[LAK on r2SCAN geometries] amorphous InGaZnO₄ quenched at 270 K/ps, O atom (bonded to 1 In and 2 Ga; 2.68 Å from the defect) at an O vacancy (charge 0; the missing O was bonded to 1 In, 2 Ga and 1 Zn; nearest metals Ga at 1.5 Å, Zn at 1.7 Å, Ga at 2.4 Å, In at 2.5 Å and In at 3.5 Å) (remark: such values missed their lab check; a learned potential made the glass): quadrupole coupling C_Q of ¹⁷O = -5.13 MHz